DFT results

Within ωB97M-V/SMD//B3LYP-D4, the second transition state in the aqueous cleavage of the B-O bond of B(OH)2-OSi(OH)3 (a cluster model of borosilicate glass) by water (helped by H2PO4⁻) (3 further explicit waters, etchant at 1 mol/L, associative path; at this point: H transfer) is found to have a B-O Wiberg bond order (bond to the leaving group) of 0.81, an intrinsic atomic orbital charge on the central B of 0.89 e and an intrinsic atomic orbital charge on the leaving O of -0.90 e.
Within ωB97M-V/SMD//B3LYP-D4, the second transition state in the aqueous cleavage of the B-O bond of BF2-OSi(OH)3 (a cluster model of borosilicate glass) by water (3 further explicit waters, in pure water, associative path; at this point: 3 H transfers) is found to have a B-O Wiberg bond order (bond to the leaving group) of 0.61, an intrinsic atomic orbital charge on the central B of 1.03 e and an intrinsic atomic orbital charge on the leaving O of -0.81 e.
Within ωB97M-V/SMD//B3LYP-D4, the second intermediate in the aqueous cleavage of the B-O bond of B(OH)2-OSi(OH)3 (a cluster model of borosilicate glass) by water (helped by F⁻) (3 further explicit waters, etchant at 1 mol/L, associative path; at this point: adduct) is found to have a B-O Wiberg bond order (bond to the leaving group) of 0.79, an intrinsic atomic orbital charge on the central B of 0.88 e and an intrinsic atomic orbital charge on the leaving O of -0.92 e.
the second intermediate in the aqueous cleavage of the B-O bond of B(OH)2-OSi(OH)3 (a cluster model of borosilicate glass) by water (helped by H2PO4⁻) (3 further explicit waters, etchant at 1 mol/L, associative path; at this point: adduct) was studied in ωB97M-V/SMD//B3LYP-D4, where its B-O Wiberg bond order (bond to the leaving group) equals 0.80, its intrinsic atomic orbital charge on the central B equals 0.88 e and its intrinsic atomic orbital charge on the leaving O equals -0.90 e.
Within ωB97M-V/SMD//B3LYP-D4, the first transition state for B-O bond cleavage by HF with H₃O⁺ in the B₂O₃ cluster model B(OH)₂-OB(OH)₂ in water (3 further explicit waters, etchant at 1 mol/L, its parts already together, associative path; at this point: B-F forms and 3 H transfers) is found to have a B-O Wiberg bond order (bond to the leaving group) of 0.86, an intrinsic atomic orbital charge on the central B of 0.95 e, an intrinsic atomic orbital charge on the leaving O of -0.73 e and a B-F Wiberg bond order (forming bond) of 0.28.